First-principles data

1. InGaPAs in No. 25, aluminum-for-gallium substitution (Al_Ga), under -1% of biaxial strain in the (100) plane ({100} on the underlying tetragonal axes), 1 in 8: HSE06@PBE calculated widest DOS gap near the Fermi level EF 0.978 eV, calculated gap between the highest occupied and lowest unoccupied levels 0.978 eV
2. cubic Laves phase SrRh2, neutral vacant strontium site (Va_Sr), 24-atom cell, Sr-rich: rVV10 (remark: doubtful: it includes the strain energy of another functional's geometry) defect formation enthalpy ΔHf 2.61 eV
3. Ca3NbO4 in No. 221, lutetium-for-calcium substitution (Lu_Ca), 1 in 12: PBEsol unit-cell edge length a 4.625 Å, doped-site bond distance d_avg, averaged over the 6 nearest neighbours 2.251 Å, lattice volume change on a per-atom basis -0.063 %
4. β-Co, (1 1 1) face, 8.0 Å film: WC (remark: doubtful: it includes the strain energy of another functional's geometry) γ_surf 3.10 J/m2; vs expt.: Co (Fm-3m): mean surface energy 2.282 J/m² (high temperature, near melting point)